compound; space group; case; functional; remark; (2+/+) thermodynamic transition level above the valence band edge [eV]; (2+/+) thermodynamic transition level below the conduction band edge [eV]; (+/0) thermodynamic transition level above the valence band edge [eV]; (+/0) thermodynamic transition level below the conduction band edge [eV]
Sr2YSbO6; P21/c; O vacancy, site 4e at 0.19 0.02 0.27; HSE06; further charges may be stable; 2.82; 2.95; 2.83; 2.94